First-principles data

[PBEsol] Y3CCl5 (P-62m) (remark: doubtful): directionally averaged hole effective mass (harmonic mean) = 0.535 m_0
[mBJ] orthorhombic MgZn₂O₃ (Imm2, no. 44) (remark: doubtful): directionally averaged hole effective mass (harmonic mean) = 1.221 m_0